First-principles data

* InGaAl2Sb4 in No. 111: r2SCAN+rVV10 magnetic moment 0.0 μB per atom
* LiBiTe2 (100) surface in No. 43: r2SCAN+rVV10 ionization potential (IP) 5.3 eV
* Cu4ZnSn in No. 216: r2SCAN E_form 0.0 eV atom⁻¹
* Nb2SiTe4 in P21/c, no spin: r2SCAN+rVV10 E_form -0.6 eV atom⁻¹
* Nb4NiGe in P4/mcc: a learned potential, on a structure that the potential relaxed and DFT didn't MLIP-relaxed volume (no DFT relaxation) 16.16 A^3/atom, MLIP formation energy (MLIP-relaxed structure, no DFT relaxation) -0.286 eV atom⁻¹, machine-learned force field energy above the hull of competing phases (MLFF-optimised geometry, not optimised by DFT) 45 meV per atom
* ScZr4B6C2 in No. 166: r2SCAN average volume per atom 11 A^3/atom
* CoFeAu2O4 in No. 10: r2SCAN+U E_form -1.0 eV atom⁻¹
* PbV4O12 in Pbcn, (100) surface: r2SCAN surface energy σ 0.2 J/m^2
* CdZnSbAs in No. 14: strained cells' stresses (r2SCAN) longitudinal elastic constant supplied to AMSET 95 GPa
* Bi2Nb3Te5 in No. 217, temperature: 600, bands: hse06, carriers: holes, doping: 19: AMSET without the carriers' screening of phonons (r2SCAN's bands fitted to HSE06's, with spin-orbit coupling) p-type carrier mobility at 600 K computed with AMSET 93 cm²/Vs, hole mobility μh at 600 K along the second-highest-mobility axis (AMSET) 93 cm²/Vs, POP share of the total hole scattering rate at 600 K (pure crystal) 93 %, hole POP scattering rate at 600 K (undoped crystal) 16.6 per ps, μp from AMSET at 600 K and 10¹⁹ holes/cm³ 70 cm²/Vs, p-type conductivity at p = 10¹⁹ cm⁻³ and 600 K (AMSET) 112 S/cm
* BiCoMnO5 in Pbam: r2SCAN+U magnetic moment 0.0 μB per atom
* Zr2Co2SnTe (11-20) surface in No. 160, nonmagnetic calculation: r2SCAN+rVV10 surface energy σ 2.0 J/m^2